Simulation summary

GaInO₄Zn (#10), nearest-neighbor Al(Ga)–Oᵢ pair, Ga and Zn ordered in rows, charge +1, spin 1/2, about Cs symmetry, nucleus: In with 6 O at 2.16 to 2.24 Å, 4.62 Å from the atom with the most spin by PBEsol on HSE06 geometries (remark: the isotropic part lacks core polarization) -> isotropic ¹¹⁵In hyperfine coupling a -21.0 MHz, axial ¹¹⁵In hyperfine coupling b (A∥ = a + 2b) 0.00 MHz